| Compound | Symmetry | Theory | Result |
|---|---|---|---|
| Ac4N2Se2S | C2/m | r²SCAN+rVV10 | Vzz(N) -1.56 ×10²¹ V/m²; EFG asymmetry (N) 0.70; absolute value of eQV_zz/h at the nitrogen nucleus 0.772 MHz; N NQR frequency ν_NQR (highest line) 0.714 MHz; Vzz(Se) -1.66 ×10²¹ V/m²; EFG asymmetry (Se) 0.57 |
| Sr2RhPtAl4 | Amm2 | DFT (r2SCAN) | Vzz(Rh) 8.51 ×10²¹ V/m²; EFG asymmetry (Rh) 0.22 |
| Au2Zn | I4/mmm | DFT (r2SCAN) | Vzz(Zn) -0.45 ×10²¹ V/m²; EFG asymmetry (Zn) 0.00; absolute value of eQV_zz/h at the zinc nucleus 1.33 MHz; Zn NQR frequency ν_NQR (highest line) 0.398 MHz |
| BaAg2SiSe2S2 | C2 | r²SCAN+rVV10 | Vzz(Ba) -3.49 ×10²¹ V/m²; EFG asymmetry (Ba) 0.45; absolute value of eQV_zz/h at the barium nucleus 19.9 MHz; Ba NQR frequency ν_NQR (highest line) 10.3 MHz; Vzz(Si) -1.23 ×10²¹ V/m²; EFG asymmetry (Si) 0.01 |
| Sr2Ni8P | Amm2 | DFT (r2SCAN) | Vzz(Sr) 2.41 ×10²¹ V/m²; EFG asymmetry (Sr) 0.67; absolute value of eQV_zz/h at the strontium nucleus 17.8 MHz; Sr NQR frequency ν_NQR (highest line) 2.85 MHz; Vzz(P) 1.19 ×10²¹ V/m²; EFG asymmetry (P) 0.73 |
| YZrGa6 | P4/mmm | DFT (r2SCAN) | Vzz(Y) 2.54 ×10²¹ V/m²; EFG asymmetry (Y) 0.00; Vzz(Zr) -2.73 ×10²¹ V/m²; EFG asymmetry (Zr) 0.00; absolute value of eQV_zz/h at the zirconium nucleus 11.6 MHz; Zr NQR frequency ν_NQR (highest line) 3.48 MHz |
| AcCoAsO6 | C2 | r²SCAN+U | Vzz(As) 2.68 ×10²¹ V/m²; EFG asymmetry (As) 0.10; absolute value of eQV_zz/h at the arsenic nucleus 20.2 MHz; As NQR frequency ν_NQR (highest line) 10.1 MHz |
| C14H8CuN4S2 | C2/c | r²SCAN+rVV10 | Vzz(Cu) -10.9 ×10²¹ V/m²; EFG asymmetry (Cu) 0.04; absolute value of eQV_zz/h at the copper nucleus 57.9 MHz; Cu NQR frequency ν_NQR (highest line) 29.0 MHz; Vzz(S) 20.7 ×10²¹ V/m²; EFG asymmetry (S) 0.04 |
| RbMn(NO2)3 | R3 | r²SCAN+U | Vzz(Rb) -0.42 ×10²¹ V/m²; EFG asymmetry (Rb) 0.00; absolute value of eQV_zz/h at the rubidium nucleus 1.37 MHz; Rb NQR frequency ν_NQR (highest line) 0.685 MHz; Vzz(Mn) -1.95 ×10²¹ V/m²; EFG asymmetry (Mn) 0.00 |
| LaCu4P3 | P4/mmm | DFT (r2SCAN) | Vzz(La) 3.46 ×10²¹ V/m²; EFG asymmetry (La) 0.00; absolute value of eQV_zz/h at the lanthanum nucleus 17.2 MHz; La NQR frequency ν_NQR (highest line) 3.69 MHz; Vzz(Cu) -1.77 ×10²¹ V/m²; EFG asymmetry (Cu) 0.59 |
| Ti2FeAs | P2_1/m | DFT (r2SCAN) | Vzz(Fe) -3.09 ×10²¹ V/m²; EFG asymmetry (Fe) 0.38; Vzz(As) 4.20 ×10²¹ V/m²; EFG asymmetry (As) 0.22; absolute value of eQV_zz/h at the arsenic nucleus 31.6 MHz; As NQR frequency ν_NQR (highest line) 15.9 MHz |
| Cu3AuZn2 | C2/c | DFT (r2SCAN) | Vzz(Zn) -0.72 ×10²¹ V/m²; EFG asymmetry (Zn) 0.84; absolute value of eQV_zz/h at the zinc nucleus 2.13 MHz; Zn NQR frequency ν_NQR (highest line) 0.577 MHz |
| TiTaFe2 | P4/mmm | DFT (r2SCAN) | Vzz(Ti) 0.62 ×10²¹ V/m²; EFG asymmetry (Ti) 0.00; absolute value of eQV_zz/h at the titanium nucleus 3.73 MHz; Ti NQR frequency ν_NQR (highest line) 0.800 MHz; Vzz(Ta) -3.60 ×10²¹ V/m²; EFG asymmetry (Ta) 0.00 |
| CaYZn4 | Immm | DFT (r2SCAN) | Vzz(Zn) 8.42 ×10²¹ V/m²; EFG asymmetry (Zn) 0.02; absolute value of eQV_zz/h at the zinc nucleus 24.8 MHz; Zn NQR frequency ν_NQR (highest line) 7.45 MHz |
| Li7NbO6 | R3 | DFT (r2SCAN) | Vzz(Nb) -2.54 ×10²¹ V/m²; EFG asymmetry (Nb) 0.00; absolute value of eQV_zz/h at the niobium nucleus 19.7 MHz; Nb NQR frequency ν_NQR (highest line) 3.28 MHz |
| Pt3Si | P2_1/m | DFT (r2SCAN) | Vzz(Si) 2.77 ×10²¹ V/m²; EFG asymmetry (Si) 0.74 |
| YAu8Al4 | I4/mmm | DFT (r2SCAN) | Vzz(Y) 6.43 ×10²¹ V/m²; EFG asymmetry (Y) 0.00; Vzz(Al) -0.82 ×10²¹ V/m²; EFG asymmetry (Al) 0.94; absolute value of eQV_zz/h at the aluminum nucleus 2.91 MHz; Al NQR frequency ν_NQR (highest line) 0.779 MHz |
| C3H6ClN3O4 | Cmc21 | r²SCAN+rVV10 | Vzz(Cl) -2.88 ×10²¹ V/m²; EFG asymmetry (Cl) 0.55; absolute value of eQV_zz/h at the chlorine nucleus 5.69 MHz; Cl NQR frequency ν_NQR (highest line) 2.98 MHz |
| RbScW2O8 | P-3m1 | DFT (r2SCAN) | Vzz(Rb) -4.41 ×10²¹ V/m²; EFG asymmetry (Rb) 0.00; absolute value of eQV_zz/h at the rubidium nucleus 14.2 MHz; Rb NQR frequency ν_NQR (highest line) 7.12 MHz; Vzz(Sc) -0.91 ×10²¹ V/m²; EFG asymmetry (Sc) 0.00 |
| C22H28MgN2O10 | P-1 | r²SCAN+rVV10 | Vzz(N) -8.07 ×10²¹ V/m²; EFG asymmetry (N) 0.18; absolute value of eQV_zz/h at the nitrogen nucleus 3.99 MHz; N NQR frequency ν_NQR (highest line) 3.16 MHz; Vzz(Mg) 1.82 ×10²¹ V/m²; EFG asymmetry (Mg) 0.53 |
| Sr2Pd6GaSn | C2/m | DFT (r2SCAN) | Vzz(Sr) 0.71 ×10²¹ V/m²; EFG asymmetry (Sr) 0.86; absolute value of eQV_zz/h at the strontium nucleus 5.23 MHz; Sr NQR frequency ν_NQR (highest line) 0.816 MHz; Vzz(Ga) -13.0 ×10²¹ V/m²; EFG asymmetry (Ga) 0.04 |
| CoCr2TiO6 | R3 | r²SCAN+U | Vzz(Co) 9.65 ×10²¹ V/m²; EFG asymmetry (Co) 0.00; absolute value of eQV_zz/h at the cobalt nucleus 98.0 MHz; Co NQR frequency ν_NQR (highest line) 21.0 MHz; Vzz(Ti) 3.11 ×10²¹ V/m²; EFG asymmetry (Ti) 0.00 |
| Ag5CuF6 | P-1 | DFT (r2SCAN) | Vzz(Cu) -20.8 ×10²¹ V/m²; EFG asymmetry (Cu) 0.32; absolute value of eQV_zz/h at the copper nucleus 111 MHz; Cu NQR frequency ν_NQR (highest line) 56.2 MHz |
| RbScCr2O8 | P-3m1 | DFT (r2SCAN) | Vzz(Rb) -3.22 ×10²¹ V/m²; EFG asymmetry (Rb) 0.00; absolute value of eQV_zz/h at the rubidium nucleus 10.4 MHz; Rb NQR frequency ν_NQR (highest line) 5.19 MHz; Vzz(Sc) -1.09 ×10²¹ V/m²; EFG asymmetry (Sc) 0.00 |
| FrMnCmSe3 | Cmcm | r²SCAN+rVV10 | Vzz(Fr) 13.8 ×10²¹ V/m²; EFG asymmetry (Fr) 0.35; Vzz(Mn) -3.56 ×10²¹ V/m²; EFG asymmetry (Mn) 0.28; absolute value of eQV_zz/h at the manganese nucleus 28.4 MHz; Mn NQR frequency ν_NQR (highest line) 8.39 MHz |
| orthorhombic SrTcO3 | - | DFT (r2SCAN) | Vzz(Sr) -3.22 ×10²¹ V/m²; EFG asymmetry (Sr) 0.67; absolute value of eQV_zz/h at the strontium nucleus 23.7 MHz; Sr NQR frequency ν_NQR (highest line) 3.80 MHz; Vzz(Tc) 0.34 ×10²¹ V/m²; EFG asymmetry (Tc) 0.44 |
| PbIn2Te2Se2 | Cccm | r²SCAN+rVV10 | Vzz(Te) -20.6 ×10²¹ V/m²; EFG asymmetry (Te) 0.75; Vzz(Se) -16.0 ×10²¹ V/m²; EFG asymmetry (Se) 0.84 |
| C15H9BrCl2O | P-1 | r²SCAN+rVV10 | Vzz(O) -17.2 ×10²¹ V/m²; EFG asymmetry (O) 0.13; absolute value of eQV_zz/h at the oxygen nucleus 10.7 MHz; O NQR frequency ν_NQR (highest line) 3.19 MHz; Vzz(Br) 74.3 ×10²¹ V/m²; EFG asymmetry (Br) 0.12 |
| ordered AuTe0.5Se0.5 | Cm | r²SCAN+rVV10 | Vzz(Te) -25.0 ×10²¹ V/m²; EFG asymmetry (Te) 0.24; Vzz(Se) -9.14 ×10²¹ V/m²; EFG asymmetry (Se) 0.41 |
| C14H9IN4O2 | P2_1 | r²SCAN+rVV10 | Vzz(I) 111 ×10²¹ V/m²; EFG asymmetry (I) 0.09; absolute value of eQV_zz/h at the iodine nucleus 1846 MHz; I NQR frequency ν_NQR (highest line) 553 MHz |
| CsHgBr2 | I-42m | r²SCAN+rVV10 | Vzz(Cs) 4.28 ×10²¹ V/m²; EFG asymmetry (Cs) 0.00; absolute value of eQV_zz/h at the cesium nucleus 0.355 MHz; Cs NQR frequency ν_NQR (highest line) 0.076 MHz; Vzz(Br) 27.4 ×10²¹ V/m²; EFG asymmetry (Br) 0.03 |
| RaSbO2At | Cmcm | r²SCAN+rVV10 | Vzz(O) 6.71 ×10²¹ V/m²; EFG asymmetry (O) 0.69; absolute value of eQV_zz/h at the oxygen nucleus 4.15 MHz; O NQR frequency ν_NQR (highest line) 1.16 MHz; Vzz(At) 25.7 ×10²¹ V/m²; EFG asymmetry (At) 0.17 |